ScNi4Au (space group F-43m), (111) surface by r2SCAN => surface energy 1.99 J/m²
W2Al (110) (space group I4/mmm) by r2SCAN => surface energy 2.25 J/m²
LaPdPtGa2 (100) (space group P4/nmm) by r2SCAN => surface energy 1.20 J/m²
kyanite (Al2SiO5), (001) face by r2SCAN => surface energy 1.22 J/m²
Sr4V4O11 (010) (space group Pm) by r2SCAN => surface energy 1.08 J/m²
FeBe3 (110) (space group Pm-3m) by r2SCAN => surface energy 3.05 J/m²
CaZn3Pt4O12 (100) (space group Im-3) by r2SCAN => surface energy 1.40 J/m²
AgTe3 (321) (space group Im-3m) by r2SCAN+rVV10 => surface energy 0.43 J/m²
NdTiBi3 (010) (space group Pbcm) by r2SCAN+rVV10 => surface energy 0.78 J/m²
FeCoB (103) (space group Fmmm) by r2SCAN => surface energy 2.82 J/m²
Ca2TiO4 (space group I4/mmm), (110) surface by r2SCAN (remark: may be polar) => surface energy 2.71 J/m²
BaMgO2 (01-12) (space group P3121) by r2SCAN => surface energy 1.08 J/m²
NbCuSi (space group P4/nmm), (112) surface by r2SCAN => surface energy 2.26 J/m²
Ca3MgTe4 (01-18) (space group R-3m) by r2SCAN => surface energy 0.32 J/m²
Ba3Bi2O8 (01-15) (space group R-3m) by r2SCAN+rVV10 => surface energy 0.65 J/m²
Mg3Te2Se (22-1) (space group Cc) by r2SCAN => surface energy 0.53 J/m²
In2AlN3 (space group Cmc21), (100) surface by r2SCAN => surface energy 1.70 J/m²
Mn3Pd5 (space group Cmmm), (110) surface by r2SCAN => surface energy 1.81 J/m²
LiCaFeN2 (20-1) (space group C2/m) by r2SCAN => surface energy 0.66 J/m²
Dy2PdGe (11-2) (space group P21/m) by r2SCAN => surface energy 1.09 J/m²
KGaTe2 (211) (space group I-42d) by r2SCAN+rVV10 => surface energy 0.37 J/m²
K4ZnP2 (10-11) (space group R-3m) by r2SCAN => surface energy 0.23 J/m²
Ta2Cr2C3 (10-17) (space group R-3m) by r2SCAN => surface energy 1.76 J/m²
BaGe7P12 (3-1-21) (space group R-3) by r2SCAN (remark: perhaps lowered by a distortion) => surface energy 0.03 J/m²
CuAl2-type Ta2Ni (space group I4/mcm), (112) surface, no spin by r2SCAN => surface energy 2.91 J/m²
Ta5B6 (101) (space group Cmmm) by r2SCAN => surface energy 3.09 J/m²
BaGdCuO2(BO3) (space group P4bm), (100) face by r2SCAN (remark: may be polar) => surface energy 1.72 J/m²
BaPd3P2 (20-1) (space group C2/m) by r2SCAN => surface energy 0.66 J/m²
Rb2PbS2 (space group P21/c), (011) surface by r2SCAN => surface energy 0.19 J/m²
TaNb3Ni2 (010) (space group Fmm2), no spin by r2SCAN => surface energy 2.69 J/m²
spinel CuTi2S4 (100) (space group Fd-3m) by PBEsol => surface energy 0.57 J/m²
K2Ag2SnSe4 (120) (space group P2/c) by r2SCAN+rVV10 => surface energy 0.43 J/m²